Computed values

We ran r2SCAN+U on K2VO(P2O7) (P4bm) and found that its rigidity modulus is 33.3 GPa, its modulus of elasticity is 83.3 GPa, its transverse contraction ratio is 0.25, its D_calc is 2.85 g/cm^3, its K is 42.5 GPa and its A^U is 2.6.

When RbTlAsS3 (C2/m) is calculated with r2SCAN+rVV10, the average QTAIM charge of Rb is 0.82 e, the average QTAIM charge of Tl is 0.58 e, the average QTAIM charge of As is 0.95 e and the average QTAIM charge of S is -0.78 e.

When La3PaS7 (Cmcm) is calculated with r2SCAN+rVV10, the electric field gradient Vzz at Pa is 39.4 ×10²¹ V/m² and the Pa quadrupolar asymmetry parameter ηQ is 0.15.

We ran r2SCAN on Mn5Pd6Sn (P2/m) and found that its mean atomic volume is 15.3 Å^3/atom.

When V3Cr5 (P4/mmm) is calculated with r2SCAN, the magnetization M is 0.08 μ_B/atom.

When TbNi12B6 (R-3m) is calculated with r2SCAN, the reflectivity (450 nm) is 47 %, the reflectivity (550 nm) is 54 %, the reflectivity (633 nm) is 58 % and the reflectivity (650 nm) is 59 %.

When Cs2LiAmI6 (Fm-3m) is calculated with r2SCAN+rVV10, the minimum lithium–iodine bond distance d_min is 2.92 angstrom, the minimum americium–iodine bond distance d_min is 3.06 angstrom and the minimum cesium–iodine bond distance d_min is 4.23 angstrom.

We ran HSE06 on LiTlPdO4 (Imma) and found that its calculated lowest direct bandgap is 2.85 eV, its calculated SOC-corrected band gap is 2.40 eV and its calculated smallest direct gap including spin–orbit coupling (SOC) is 2.84 eV.

We ran HSE06 on Bi5Ti2O12 (C2/m) and found that its max. abs. magnetic moment per O atom (within atomic spheres) is 0.16 Bohr magnetons and its max. abs. magnetic moment per Bi atom (within atomic spheres) is 0.10 Bohr magnetons.

We ran r2SCAN+rVV10 on Pb2CdO2Cl2 (C2/m) and found that its absolute value of eQV_zz/h at the oxygen nucleus is 0.810 MHz, its highest pure quadrupole resonance frequency of oxygen is 0.225 MHz, its electric field gradient Vzz at Cl is -2.09 ×10²¹ V/m², its Cl quadrupolar asymmetry parameter ηQ is 0.83, its absolute value of eQV_zz/h at the chlorine nucleus is 4.13 MHz and its highest pure quadrupole resonance frequency of chlorine is 2.29 MHz.

When TiMo2C2 (C2/c) is calculated with r2SCAN, the mean atomic volume is 11.7 Å^3/atom.

We ran r2SCAN on Ni4Rh3 (I4/mmm) and found that its C_abs/V of a small sphere in water (400–700 nm) is 10 μm²/μm³ and its C_abs/V of a small sphere in water (700–1350 nm) is 2.4 μm²/μm³.